{"formula": "α-cristobalite SiO2(101) surface with 4.9 single silanols/nm²", "case": "etch step (*O)SiF3 + ClF3(g) → *OClF2 + SiF4(g) (ClF3 breaking the last Si-O back bond; once the site has reacted with 2 HF), 1.63 nm² surface cell", "xc": "rev-vdW-DF2//r2SCAN+rVV10", "remark": "not checked against measurements", "adsorption energy before reaction (negative if bound) [eV]": -0.50, "reaction energy (from the separated reactants to the separated products) [eV]": -0.19, "reaction energy (from the separated reactants to the separated products, at the best site found) [eV]": -0.54, "reaction energy (from the separated reactants to the adsorbed products, before desorption) [eV]": -0.41}